HSE06 hybrid DFT predicts that a Si dangling bond (backed by three O) with added O near the interface of SiO2 on Si0.5Ge0.5(001) strained to Si (3.2 Å into the amorphous SiO2 from interface 2) (remark: one site in one model; shallow levels aren't counted; a lower structure may be missing; the passivant also bonds to other atoms) has a stable charge state across the Si0.5Ge0.5 band gap of -1 e. PBEsol on HSE06 geometries gives an N vacancy (charge -1; 6.0 Å into the GaN from the interface at the N face (000-1) of GaN; nearest its centre are Ga at 1.8 Å, Ga at 1.8 Å and Ga at 1.8 Å) in a stack of Si3N4 on polar GaN surfaces (remark: atoms' shifts narrowly missed their lab check; one small model of the interface) an initial-state contribution to the defect-induced Ga 2p binding-energy shift ΔE_B of an individual atom 1.8 Å from the defect center (algebraically lower of 2 distinct shifts at that distance) of -0.40 eV, a mean initial-state Ga 2p core-electron binding energy shift (ΔCEBE) induced by the defect on 2 atoms lying 1.8 Å from its centre, the higher in value of 2 classes at that radius of -0.30 eV, a defect-induced Ga 2p BE shift in the initial-state approximation (one atom, 1.9 Å from the defect center) of -0.35 eV, a defect-induced N 1s XPS binding energy shift in the initial-state approximation, averaged over the 2 atoms forming the lower-valued of 2 sets located 3.0 Å from the center of the defect of -0.26 eV, a defect-induced initial-state N 1s binding-energy shift for one atom 3.0 Å from the defect center (higher-valued of 2 site types at that distance) of -0.19 eV and a defect-induced ΔE_B(N 1s) (initial state, averaged over 2 atoms 3.1 Å from the defect center) of -0.30 eV.